Relaxed structures from a DFT study of a Si vacancy near the interface of SiO2 on Si(111)

They can include metastable forms and reference structures, such as a clean host or a free molecule. Learned potentials proposed many of the starting structures, and made any amorphous part.

A periodic cell (H6O85Si181, charge -3, net moment 1 μB), relaxed in r2SCAN:
272
Lattice="11.5491 0 0 0 13.3358 0 -0.2515 0.7446 30.4363" pbc="T T T"
Si 7.796 0.253 0.597
Si 9.501 3.651 0.594
Si 9.729 10.515 0.551
Si 0.042 6.948 0.723
Si 5.661 10.376 0.746
Si 3.791 0.328 0.839
Si 1.779 3.263 0.752
Si 5.622 3.636 0.817
Si 3.727 6.923 0.778
Si 1.948 10.346 0.759
Si 10.155 13.039 0.814
Si 7.682 7.016 0.858
Si 11.223 2.194 1.389
Si 7.594 2.504 1.385
Si -0.007 9.214 1.426
Si 7.72 9.353 1.383
Si 1.758 12.581 1.428
Si 1.846 5.636 1.454
Si 5.706 5.881 1.534
Si 9.62 5.852 1.466
Si 3.796 9.162 1.547
Si 5.808 12.583 1.511
Si 3.767 2.491 1.733
Si 9.673 12.573 3.509
Si 7.664 2.497 3.775
Si 11.454 2.492 3.753
Si 1.872 5.798 3.819
Si 9.606 5.846 3.822
Si 7.661 9.243 3.765
Si 11.508 9.212 3.789
Si 1.917 12.507 3.767
Si 5.712 5.864 3.877
Si 3.809 9.19 3.882
Si 5.762 12.527 3.857
Si 3.792 2.512 4.023
Si 7.767 11.475 4.52
Si 11.496 11.455 4.545
Si 9.571 1.349 4.572
Si 1.823 1.374 4.62
Si 7.661 4.727 4.578
Si 11.498 4.695 4.607
Si 1.863 8.051 4.577
Si 5.755 8.101 4.617
Si 9.577 8.093 4.566
Si 3.817 11.426 4.638
Si 5.755 1.403 4.659
Si 3.795 4.754 4.689
Si 9.572 1.385 6.939
Si 7.666 4.736 6.942
Si 1.877 8.055 6.938
Si 9.581 8.077 6.944
Si -0.045 11.405 6.914
Si 7.695 11.411 6.904
Si 1.851 1.383 6.982
Si 5.749 1.39 7.004
Si -0.044 4.721 6.963
Si 3.804 4.746 7.022
Si 5.75 8.085 6.974
Si 3.82 11.399 6.99
Si 5.747 3.625 7.749
Si 9.576 3.609 7.731
Si -0.045 6.952 7.737
Si 1.867 10.281 7.723
Si 5.766 10.311 7.746
Si 9.594 10.298 7.746
Si 3.798 0.289 7.774
Si 7.669 0.268 7.763
Si 11.477 0.267 7.768
Si 1.872 3.611 7.764
Si 3.809 6.975 7.757
Si 7.663 6.955 7.756
Si -0.07 0.261 10.13
Si 3.803 0.284 10.143
Si 7.66 0.26 10.115
Si 1.881 3.613 10.116
Si 5.76 3.618 10.096
Si 9.583 3.618 10.086
Si -0.03 6.952 10.102
Si 3.812 6.955 10.107
Si 7.661 6.952 10.127
Si 1.863 10.261 10.084
Si 5.754 10.292 10.11
Si 9.592 10.287 10.116
Si -0.056 2.497 10.875
Si 3.83 2.531 10.88
Si 7.677 2.483 10.876
Si 1.895 5.833 10.897
Si 5.725 5.827 10.898
Si 9.599 5.842 10.877
Si -0.053 9.157 10.932
Si 3.807 9.18 10.86
Si 7.674 9.18 10.911
Si 1.865 12.473 10.877
Si 5.736 12.501 10.925
Si 9.557 12.492 10.954
Si -0.047 2.495 13.221
Si 7.694 2.472 13.227
Si 3.847 2.553 13.229
Si 9.616 5.841 13.228
Si 3.797 9.168 13.205
Si 1.853 12.449 13.228
Si 1.909 5.826 13.262
Si 5.718 5.809 13.261
Si -0.069 9.14 13.315
Si 7.675 9.176 13.274
Si 5.731 12.497 13.293
Si 9.531 12.493 13.331
Si 1.921 1.375 13.832
Si 7.695 4.705 13.922
Si 5.73 8.054 13.936
Si 5.751 1.413 14.01
Si -0.017 4.707 14.013
Si 1.903 8.044 14.035
Si 3.797 11.364 14.018
Si 9.61 1.394 14.102
Si 9.547 8.018 14.128
Si -0.093 11.373 14.069
Si 3.804 4.736 14.17
Si 7.618 11.36 14.174
Si 1.963 1.345 16.117
Si 7.722 4.666 16.238
Si 5.722 8.044 16.255
Si 5.753 1.419 16.355
Si 0.016 4.707 16.364
Si 1.918 8.041 16.393
Si 3.767 11.346 16.369
Si 11.395 11.36 16.433
Si 9.643 1.409 16.496
Si 9.507 7.949 16.53
Si 3.803 4.735 16.619
Si 7.569 11.33 16.596
Si 3.837 13.589 17.027
Si 1.85 3.446 17.149
Si 5.832 3.646 17.15
Si 1.795 10.274 17.087
Si 0.105 13.619 17.059
Si 9.644 3.679 17.217
Si 7.476 6.794 17.154
Si -0.002 6.926 17.161
Si 7.646 13.639 17.152
Si 3.884 7.048 17.299
Si 5.582 10.151 17.276
Si 9.502 10.165 17.319
H 3.786 13.631 18.509
O 1.572 2.985 18.739
O 6.932 6.482 18.718
O 1.692 10.302 18.729
O 0.575 13.78 18.654
O 7.462 0.513 18.786
O 6.162 3.884 18.77
O 9.744 3.908 18.866
O 4.164 7.428 18.918
O 5.282 9.837 18.904
O 9.514 9.959 18.981
Si 0.196 6.822 19.488
Si 1.221 1.627 19.551
Si 6.584 5.183 19.65
H 1.231 5.841 19.895
Si 4.57 8.711 19.858
O 10.281 6.276 20.039
O 0.628 8.283 20.119
Si 1.648 9.555 20.147
Si 9.542 4.826 20.192
O 7.951 11.68 20.172
Si 8.023 13.29 20.172
O 2.539 1.087 20.322
Si 8.895 10.389 20.409
O 9.542 13.775 20.383
O 7.952 4.923 20.471
O 3.173 9.179 20.535
O 0.134 1.915 20.713
O 5.348 5.378 20.696
O 8.006 9.248 21.131
O 5.555 8.465 21.151
O 1.147 10.646 21.223
O 7.158 0.537 21.373
Si 10.665 0.894 21.442
O 10.077 10.739 21.433
O 10.155 4.139 21.5
O 4.726 1.469 21.639
Si 3.123 1.48 21.767
O -0.105 12.908 21.942
Si -0.086 11.294 22.019
Si 6.705 9.146 22.095
O 2.618 2.966 22.188
Si 5.209 5.493 22.304
Si 6.025 0.924 22.416
O 1.407 6.834 22.647
O 6.268 10.611 22.632
O 10.053 1.77 22.665
O 6.643 6.068 22.756
O 3.958 6.429 22.773
Si 10.38 3.356 22.878
O 2.596 13.788 22.914
H 0.654 7.287 23.032
O 5.119 4.086 23.093
O 0.343 3.554 23.345
O 5.565 12.995 23.276
O 6.645 2.026 23.411
O 7.061 8.388 23.508
O 0.037 10.832 23.547
Si 1.912 3.413 23.583
Si 2.585 6.342 23.65
Si 6.016 11.588 23.893
O 9.49 3.979 24.048
O 2.464 4.808 24.116
Si 6.982 6.879 24.099
Si 5.95 3.246 24.199
Si 2.195 0.709 24.477
O 2.214 2.303 24.711
O 8.372 6.304 24.728
O 4.798 11.1 24.825
O 7.315 11.786 24.843
O 0.693 13.571 24.779
H 9.832 13.019 24.882
O 7.11 4.051 24.982
Si 0.728 10.552 24.969
O 2.298 10.9 24.988
Si 8.579 4.723 25.131
O 2.458 7.149 25.052
O 5.761 6.622 25.154
O 0.628 8.974 25.242
O 4.88 2.714 25.281
O 3.269 13.281 25.412
Si 3.533 11.695 25.637
Si 11.037 12.982 25.707
Si 1.513 7.933 26.11
O -0.023 11.464 26.061
Si 7.53 12.026 26.44
O 9.214 4.581 26.604
Si 5.613 6.126 26.712
O 8.932 11.323 26.836
O 7.511 13.599 26.8
Si 4.767 3.052 26.871
O 5.348 4.563 26.992
O 0.393 7.1 26.951
O 10.801 13.802 27.054
O 2.481 8.647 27.191
O 3.766 11.48 27.22
O 7.024 6.568 27.338
O 6.362 11.319 27.271
O 4.34 6.838 27.357
O 3.271 2.935 27.457
O 5.658 1.963 27.644
O 10.608 9.31 27.667
O 8.137 2.599 27.773
O 8.029 9.082 27.753
Si 7.127 1.372 27.931
Si 9.245 10.163 27.929
O 10.713 2.89 28.032
Si 9.306 3.676 27.964
Si 10.915 7.75 28.046
O 4.911 9.268 28.027
Si 5.035 10.877 28.048
O 9.494 6.976 28.054
Si 3.755 8.148 28.071
Si 7.975 7.524 28.206
Si 11.185 1.362 28.349
O 1.252 1.434 28.396
Si 2.49 2.403 28.788
O 9.129 4.488 29.349
O 7.19 0.765 29.408
O 9.317 10.85 29.37
O 0.007 7.645 29.509
O 1.917 3.706 29.584
O 3.334 7.787 29.564
O 5.109 11.378 29.559
O 10.456 14.055 29.629
O 3.52 1.502 29.654
O 7.36 7.482 29.671
H 1.737 11.02 29.698
H 5.234 4.386 29.764

A periodic cell (H6O85Si181, charge +1, net moment 1 μB), relaxed in r2SCAN:
272
Lattice="11.5491 0 0 0 13.3358 0 -0.2515 0.7446 30.4363" pbc="T T T"
Si 7.632 0.223 0.647
Si 9.509 3.584 0.572
Si 9.725 10.45 0.638
Si 0.019 6.884 0.721
Si 3.704 6.854 0.728
Si 1.905 10.243 0.699
Si 5.645 10.304 0.681
Si 3.839 0.352 0.795
Si 1.821 3.253 0.76
Si 5.624 3.63 0.804
Si 7.647 6.891 0.837
O 10.858 0.606 1.065
Si 7.696 9.251 1.327
Si 11.265 2.214 1.43
Si 7.58 2.478 1.383
Si 1.826 5.602 1.482
Si 9.613 5.782 1.478
Si 3.783 9.093 1.505
Si 11.523 9.145 1.461
Si 2.016 12.423 1.505
Si 5.726 12.483 1.52
Si 9.695 12.761 1.459
Si 5.665 5.847 1.57
Si 3.793 2.477 1.74
Si 7.639 9.163 3.732
Si 7.64 2.467 3.783
Si 11.453 2.454 3.808
Si 1.861 5.751 3.841
Si 9.586 5.793 3.833
Si 11.491 9.142 3.818
Si 1.88 12.474 3.837
Si 9.577 12.501 3.811
Si 5.684 5.816 3.903
Si 3.786 9.134 3.852
Si 5.708 12.488 3.869
Si 3.786 2.471 4.034
Si 9.541 1.365 4.643
Si 7.638 4.692 4.594
Si 11.482 4.668 4.631
Si 1.855 8.001 4.595
Si 9.549 8.038 4.579
Si 5.73 8.055 4.617
Si 3.789 11.357 4.649
Si 7.65 11.363 4.585
Si 11.489 11.368 4.604
Si 1.821 1.346 4.66
Si 5.741 1.359 4.674
Si 3.776 4.707 4.714
Si 1.838 1.347 7.018
Si 5.731 1.354 7.019
Si 9.55 1.363 6.997
Si 3.785 4.703 7.044
Si 7.644 4.698 6.958
Si 11.488 4.682 6.986
Si 1.862 8.015 6.954
Si 5.727 8.047 6.978
Si 9.557 8.032 6.956
Si 3.791 11.359 7.006
Si 7.652 11.357 6.957
Si 11.485 11.363 6.965
Si -0.065 6.916 7.747
Si 1.849 10.236 7.749
Si 3.784 0.25 7.788
Si 7.642 0.229 7.782
Si 11.46 0.235 7.791
Si 1.853 3.577 7.788
Si 5.729 3.587 7.766
Si 9.554 3.588 7.763
Si 3.792 6.935 7.768
Si 7.637 6.92 7.766
Si 9.567 10.25 7.765
Si 5.727 10.261 7.774
Si 1.857 3.584 10.136
Si 5.738 3.588 10.112
Si 9.559 3.594 10.111
Si -0.053 6.924 10.112
Si 3.791 6.925 10.118
Si 7.635 6.925 10.136
Si 1.841 10.233 10.105
Si 5.721 10.26 10.134
Si 9.566 10.256 10.135
Si 7.637 13.567 10.133
Si 3.786 0.254 10.156
Si 11.459 13.572 10.151
Si -0.083 2.473 10.894
Si 3.805 2.504 10.894
Si 7.652 2.456 10.893
Si 1.871 5.809 10.913
Si 5.701 5.8 10.913
Si 9.572 5.821 10.889
Si -0.078 9.13 10.946
Si 3.777 9.148 10.88
Si 7.645 9.154 10.925
Si 1.845 12.449 10.889
Si 5.713 12.472 10.944
Si 9.534 12.466 10.969
Si -0.076 2.478 13.239
Si 3.821 2.533 13.242
Si 7.667 2.454 13.242
Si 9.588 5.827 13.237
Si 3.769 9.147 13.223
Si 1.837 12.436 13.236
Si 1.883 5.81 13.278
Si 5.695 5.79 13.275
Si -0.092 9.124 13.326
Si 7.647 9.161 13.289
Si 5.711 12.476 13.311
Si 9.509 12.477 13.346
Si 1.89 1.362 13.854
Si 7.67 4.689 13.941
Si 5.72 1.394 14.027
Si -0.051 4.697 14.029
Si 5.7 8.038 13.955
Si 3.77 11.349 14.038
Si 9.576 1.379 14.124
Si 1.871 8.028 14.06
Si 9.518 8.006 14.139
Si -0.113 11.364 14.075
Si 3.774 4.721 14.185
Si 7.594 11.348 14.203
Si 1.929 1.343 16.14
Si 7.697 4.657 16.256
Si 5.692 8.041 16.272
Si 5.714 1.408 16.37
Si -0.022 4.711 16.379
Si 1.882 8.035 16.417
Si 3.739 11.339 16.387
Si 11.38 11.361 16.435
Si 9.603 1.405 16.52
Si 9.478 7.946 16.536
Si 3.775 4.73 16.633
Si 7.551 11.33 16.63
Si 3.8 13.58 17.044
Si 1.766 10.271 17.116
Si 0.065 13.621 17.078
Si 1.813 3.455 17.155
Si 5.802 3.636 17.158
Si 7.449 6.791 17.161
Si -0.041 6.926 17.18
Si 7.605 13.646 17.185
Si 9.616 3.674 17.252
Si 3.851 7.045 17.311
Si 5.557 10.152 17.289
Si 9.498 10.163 17.317
H 3.759 13.613 18.524
O 0.526 0.464 18.668
O 1.515 3.012 18.74
O 6.913 6.471 18.718
O 7.416 0.549 18.814
O 6.146 3.867 18.77
O 1.638 10.307 18.752
O 9.73 3.9 18.899
O 4.129 7.432 18.921
O 5.241 9.844 18.906
O 9.579 9.953 18.97
Si 0.161 6.816 19.509
Si 1.185 1.651 19.551
Si 6.557 5.172 19.646
H 1.197 5.829 19.893
Si 4.531 8.716 19.86
O 10.245 6.276 20.06
O 0.595 8.275 20.139
O 7.983 11.68 20.08
Si 9.511 4.826 20.221
Si 1.61 9.549 20.169
Si 8.028 13.287 20.164
O 2.533 1.114 20.271
Si 8.907 10.388 20.371
O 9.539 13.806 20.363
O 7.917 4.905 20.481
O 3.138 9.179 20.544
O 0.131 1.933 20.744
O 5.294 5.379 20.656
O 7.984 9.248 21.042
O 5.528 8.474 21.142
O 1.115 10.627 21.264
Si 10.646 0.906 21.443
O 7.206 13.782 21.434
O 4.771 1.409 21.54
O 10.039 10.741 21.455
O 10.118 4.172 21.557
Si 3.175 1.479 21.69
O -0.133 12.914 21.943
Si 6.706 9.168 22.03
Si -0.123 11.3 22.024
O 2.714 2.961 22.169
Si 5.17 5.52 22.259
Si 6.024 0.878 22.397
O 1.354 6.75 22.6
O 6.292 10.639 22.579
O 10.033 1.776 22.68
O 6.616 6.104 22.667
O 3.916 6.44 22.75
O 2.665 13.778 22.845
Si 10.427 3.349 22.888
H 0.551 7.135 22.957
O 5.096 4.107 23.051
O 0.416 3.456 23.295
O 5.545 12.989 23.31
O 6.586 2.005 23.395
O 7.103 8.427 23.44
Si 1.985 3.396 23.549
Si 2.542 6.329 23.618
O -0.015 10.891 23.581
Si 6.026 11.567 23.867
Si 7.008 6.914 23.989
Si 5.962 3.284 24.127
O 2.469 4.799 24.125
O 9.685 3.989 24.17
Si 2.271 0.694 24.391
O 8.409 6.34 24.609
O 0.729 13.609 24.641
O 2.297 2.282 24.698
O 7.188 4.077 24.786
O 4.813 11.045 24.796
O 7.327 11.749 24.836
H 9.811 13.041 24.819
Si 8.604 4.778 25.039
O 5.784 6.646 25.041
O 2.369 7.163 25.007
Si 0.714 10.565 24.969
O 2.292 10.857 24.966
O 0.548 9.011 25.295
O 4.999 2.883 25.367
O 3.27 13.232 25.372
Si 11.081 13.003 25.527
Si 3.544 11.645 25.591
Si 1.459 7.935 26.091
O 0.015 11.558 26.064
Si 7.529 11.956 26.431
O 9.006 4.672 26.613
Si 5.721 6.326 26.629
O 10.928 0.702 26.832
O 7.512 13.529 26.825
Si 5.124 3.296 26.923
O 8.949 11.301 26.872
O 5.805 4.761 27.032
O 0.335 7.116 26.95
O 7.008 7.128 27.15
O 2.444 8.611 27.188
O 6.366 11.216 27.239
O 3.768 11.442 27.182
O 4.334 6.822 27.253
Si 0.128 1.923 27.445
O 3.666 3.302 27.618
O 6.013 2.207 27.704
O 10.969 3.292 27.688
O 8.613 2.335 27.79
O 10.649 9.383 27.79
Si 7.345 1.343 27.946
O 1.607 1.74 27.879
Si 9.363 3.747 27.872
Si 3.724 8.086 28.035
Si 5.022 10.828 28.014
O 9.45 7.071 28.05
Si 10.901 7.787 28.063
O 4.862 9.226 28.083
Si 9.348 10.31 28.094
Si 7.966 7.675 28.296
O 8.104 9.288 28.321
Si 2.756 2.607 28.733
O 9.238 4.409 29.322
O 7.335 0.738 29.434
O 9.562 11.214 29.414
O -0.002 7.587 29.52
O 3.32 7.637 29.519
O 5.108 11.382 29.517
O 3.527 1.494 29.599
O 1.926 3.707 29.575
H 1.671 10.983 29.642
O 7.286 7.231 29.673
H 5.221 4.382 29.755

A periodic cell (H6O85Si181), relaxed in r2SCAN:
272
Lattice="11.5491 0 0 0 13.3358 0 -0.2515 0.7446 30.4363" pbc="T T T"
Si 9.493 3.61 0.587
Si 9.728 10.453 0.646
Si 7.593 0.211 0.659
Si 0.028 6.905 0.73
Si 3.704 6.876 0.744
Si 1.928 10.34 0.735
Si 5.642 10.308 0.7
Si 3.76 0.296 0.826
Si 1.817 3.25 0.771
Si 5.602 3.614 0.821
Si 7.637 6.898 0.846
O 10.669 0.709 0.952
Si 7.696 9.255 1.326
Si 11.25 2.229 1.399
Si 7.568 2.474 1.382
Si 0.008 9.173 1.448
Si 1.766 12.582 1.386
Si 9.666 12.769 1.429
Si 1.831 5.606 1.477
Si 9.611 5.806 1.478
Si 3.767 9.114 1.506
Si 5.687 12.491 1.518
Si 5.657 5.84 1.566
Si 3.781 2.444 1.748
Si 7.645 9.164 3.731
Si 1.903 12.478 3.73
Si 11.463 2.441 3.782
Si 7.638 2.464 3.78
Si 1.864 5.757 3.837
Si 9.591 5.795 3.832
Si 11.497 9.154 3.806
Si 9.595 12.499 3.786
Si 5.686 5.817 3.9
Si 3.795 9.142 3.851
Si 5.71 12.483 3.865
Si 3.779 2.47 4.037
Si 1.821 1.318 4.641
Si 9.548 1.361 4.626
Si 7.641 4.69 4.587
Si 11.487 4.657 4.614
Si 1.859 8.008 4.586
Si 9.561 8.043 4.572
Si 5.734 8.056 4.612
Si -0.025 11.389 4.576
Si 3.775 11.371 4.631
Si 7.663 11.37 4.57
Si 5.738 1.357 4.667
Si 3.777 4.708 4.709
Si 1.865 8.017 6.945
Si 9.562 8.034 6.949
Si -0.055 11.365 6.94
Si 7.659 11.357 6.943
Si 1.84 1.342 6.999
Si 5.733 1.352 7.012
Si 9.555 1.361 6.982
Si -0.057 4.679 6.971
Si 3.787 4.705 7.038
Si 7.647 4.698 6.951
Si 5.732 8.047 6.972
Si 3.793 11.359 6.988
Si -0.06 6.914 7.736
Si 1.853 10.239 7.738
Si 3.785 0.247 7.779
Si 7.647 0.229 7.772
Si 11.465 0.233 7.781
Si 1.856 3.571 7.776
Si 5.731 3.586 7.759
Si 9.558 3.585 7.752
Si 3.795 6.937 7.761
Si 7.642 6.92 7.758
Si 5.729 10.264 7.763
Si 9.577 10.254 7.751
Si 3.788 0.252 10.146
Si 1.86 3.582 10.126
Si 5.74 3.587 10.105
Si 9.562 3.592 10.102
Si -0.049 6.921 10.103
Si 3.794 6.925 10.112
Si 7.639 6.924 10.129
Si 1.844 10.232 10.095
Si 5.725 10.259 10.123
Si 9.572 10.256 10.122
Si 7.641 13.566 10.123
Si 11.461 13.57 10.141
Si -0.08 2.471 10.887
Si 3.808 2.502 10.887
Si 7.655 2.455 10.886
Si 1.874 5.807 10.906
Si 5.705 5.799 10.907
Si 9.576 5.819 10.883
Si -0.074 9.129 10.937
Si 3.781 9.149 10.874
Si 7.65 9.154 10.917
Si 1.848 12.448 10.882
Si 5.716 12.471 10.936
Si 9.537 12.465 10.962
Si -0.073 2.477 13.232
Si 3.823 2.531 13.235
Si 7.67 2.454 13.235
Si 9.592 5.825 13.233
Si 3.772 9.147 13.217
Si 1.84 12.434 13.23
Si 1.886 5.808 13.272
Si 5.698 5.79 13.269
Si -0.089 9.123 13.319
Si 7.651 9.16 13.282
Si 5.714 12.476 13.304
Si 9.512 12.476 13.338
Si 1.893 1.361 13.85
Si 7.673 4.688 13.938
Si 5.723 1.394 14.023
Si -0.047 4.695 14.027
Si 5.704 8.038 13.951
Si 3.773 11.349 14.033
Si 9.578 1.378 14.119
Si 1.875 8.028 14.055
Si 9.521 8.006 14.136
Si -0.11 11.362 14.071
Si 3.777 4.72 14.181
Si 7.597 11.347 14.196
Si 1.931 1.341 16.136
Si 7.7 4.657 16.254
Si 5.695 8.039 16.27
Si 5.718 1.408 16.366
Si -0.017 4.709 16.378
Si 1.886 8.035 16.414
Si 3.742 11.339 16.383
Si 11.381 11.359 16.431
Si 9.606 1.404 16.515
Si 9.481 7.946 16.535
Si 3.778 4.728 16.631
Si 7.553 11.328 16.624
Si 3.803 13.58 17.042
Si 1.769 10.272 17.114
Si 0.066 13.619 17.074
Si 1.817 3.451 17.157
Si 5.806 3.636 17.159
Si 9.619 3.674 17.249
Si 7.452 6.79 17.161
Si -0.036 6.925 17.178
Si 7.608 13.643 17.181
Si 3.854 7.045 17.312
Si 5.559 10.15 17.287
Si 9.498 10.163 17.319
H 3.761 13.615 18.523
O 0.526 0.458 18.666
O 1.523 3.001 18.742
O 6.918 6.471 18.72
O 7.42 0.54 18.811
O 6.149 3.868 18.772
O 1.644 10.311 18.752
O 9.734 3.901 18.896
O 4.132 7.433 18.922
O 5.245 9.844 18.906
O 9.572 9.959 18.974
Si 0.165 6.82 19.506
Si 1.184 1.641 19.552
Si 6.562 5.172 19.649
H 1.202 5.835 19.893
Si 4.535 8.717 19.862
O 10.249 6.278 20.056
O 0.597 8.28 20.134
O 7.971 11.676 20.098
Si 9.517 4.827 20.219
Si 1.613 9.554 20.168
Si 8.023 13.284 20.168
O 2.522 1.095 20.281
Si 8.905 10.389 20.38
O 9.538 13.792 20.366
O 7.924 4.906 20.481
O 3.14 9.182 20.544
O 0.123 1.929 20.737
O 5.301 5.38 20.661
O 5.532 8.475 21.144
O 7.99 9.243 21.054
O 1.114 10.632 21.262
Si 10.642 0.904 21.445
O 7.198 13.8 21.427
O 10.041 10.745 21.457
O 4.757 1.398 21.55
O 10.132 4.173 21.551
Si 3.16 1.467 21.703
Si 6.709 9.163 22.041
Si -0.12 11.303 22.032
O -0.133 12.917 21.953
O 2.706 2.957 22.163
Si 5.176 5.52 22.266
Si 6.018 0.878 22.401
O 1.362 6.779 22.603
O 6.295 10.633 22.587
O 10.023 1.78 22.673
O 6.622 6.102 22.675
O 3.922 6.444 22.751
Si 10.425 3.349 22.887
O 2.642 13.776 22.861
H 0.569 7.175 22.968
O 5.099 4.107 23.053
O 0.414 3.442 23.297
O 5.549 12.981 23.306
O 6.577 2.004 23.4
O 7.101 8.419 23.45
Si 1.984 3.394 23.547
Si 2.546 6.338 23.619
O -0.009 10.89 23.584
Si 6.03 11.564 23.875
Si 7.007 6.907 24.005
Si 5.959 3.284 24.137
O 2.462 4.804 24.107
O 9.679 3.998 24.158
Si 2.269 0.701 24.415
O 8.407 6.334 24.625
O 2.315 2.291 24.696
O 0.729 13.628 24.699
O 7.19 4.07 24.794
O 4.813 11.044 24.799
O 7.332 11.75 24.838
H 9.822 13.063 24.866
O 5.78 6.636 25.049
O 2.376 7.159 25.014
Si 0.719 10.567 24.976
O 2.294 10.873 24.968
Si 8.607 4.771 25.053
O 0.564 9.009 25.288
O 4.988 2.887 25.368
O 3.285 13.238 25.378
Si 3.551 11.65 25.602
Si 11.085 13.009 25.586
Si 1.464 7.935 26.1
O 0.018 11.547 26.075
Si 7.534 11.957 26.438
O 9.031 4.65 26.616
Si 5.716 6.315 26.642
O 7.517 13.528 26.827
O 10.923 0.665 26.916
Si 5.107 3.286 26.931
O 8.953 11.298 26.871
O 5.795 4.748 27.036
O 0.336 7.118 26.95
O 7.012 7.105 27.155
O 2.451 8.612 27.19
O 6.365 11.217 27.234
O 3.773 11.442 27.189
O 4.332 6.818 27.263
Si 0.109 1.879 27.568
O 3.651 3.289 27.623
O 5.994 2.186 27.693
O 8.586 2.338 27.802
O 10.953 3.259 27.764
O 10.648 9.379 27.784
O 1.614 1.723 27.91
Si 9.351 3.739 27.902
Si 7.328 1.334 27.958
O 9.452 7.067 28.048
Si 3.729 8.088 28.046
Si 5.029 10.826 28.024
Si 10.902 7.786 28.07
O 4.872 9.223 28.068
Si 9.346 10.304 28.097
Si 7.967 7.668 28.3
O 8.1 9.281 28.301
Si 2.764 2.596 28.766
O 9.196 4.432 29.331
O 7.304 0.727 29.439
O 9.55 11.204 29.415
O -0.001 7.587 29.523
O 3.327 7.65 29.528
O 5.122 11.371 29.523
O 3.552 1.5 29.627
O 1.937 3.715 29.584
O 7.285 7.237 29.677
H 1.687 10.98 29.676
H 5.207 4.369 29.77
